DFT results

Q: What does r2SCAN give for Hf4O16PdZr3 (space group P1)?
A: The density is 8.06 g/cm³, the energy above competing phases is 38 meV/atom and the cohesive energy is 7.16 eV/atom.

Q: What does r2SCAN give for KH2PO4 (space group Fdd2)?
A: The density is 2.33 g/cm³, the energy above competing phases is -23 meV/atom and the cohesive energy is 4.50 eV/atom.
Measurements on KH2PO4 (I-42d) find a density of 2.34 g/cm³ (single crystal, at 273 or 293 K).

Q: What does r2SCAN give for NiRh3 (space group Pm-3m)?
A: The density is 11.61 g/cm³, the energy above competing phases is 20 meV/atom, the cohesive energy is 5.22 eV/atom and the states at Fermi level is 0.94 per eV per atom.

Task: estimate the SCAN result for LaMnSi3 (space group I4mm).
Answer: density 5.17 g/cm³ and states at Fermi level 0.54 per eV per atom

Q: What does r2SCAN give for SrNi7Si3 (space group P4/nmm)?
A: The density is 6.38 g/cm³, the cohesive energy is 4.81 eV/atom and the states at Fermi level is 0.562 per eV per atom.

Q: What does r2SCAN give for BaKO5ScSi (space group P63/mmc)?
A: The density is 4.04 g/cm³, the energy above competing phases is 46 meV/atom and the cohesive energy is 6.01 eV/atom.

Q: What does r2SCAN give for Mg2Ir2B (space group P4/mbm)?
A: The density is 10.32 g/cm³, the energy above competing phases is 107 meV/atom, the cohesive energy is 5.23 eV/atom and the states at Fermi level is 0.42 per eV per atom.

Task: estimate the r²SCAN+rVV10 result for GeHg2Se2Te2 (space group C2).
Answer: density 7.10 g/cm³ and cohesive energy 2.45 eV/atom

Task: estimate the r2SCAN result for Ni4P4Y (space group P4/mmm).
Answer: density 5.62 g/cm³, energy above competing phases 70 meV/atom, cohesive energy 4.77 eV/atom and states at Fermi level 0.56 per eV per atom

Q: What does r2SCAN give for CrCo7As24 (space group R-3)?
A: The density is 6.67 g/cm³, the energy above competing phases is 13 meV/atom, the cohesive energy is 3.56 eV/atom and the states at Fermi level is 0.01 per eV per atom.

Q: What does r2SCAN give for BHfIn (space group P-3m1)?
A: The density is 10.33 g/cm³, the energy above competing phases is 90 meV/atom, the cohesive energy is 5.59 eV/atom and the states at Fermi level is 0.47 per eV per atom.

Q: What does r²SCAN+rVV10 give for AsTe3 (space group R-3m)?
A: The density is 6.69 g/cm³, the energy above competing phases is 100 meV/atom, the cohesive energy is 2.55 eV/atom and the states at Fermi level is 0.52 per eV per atom.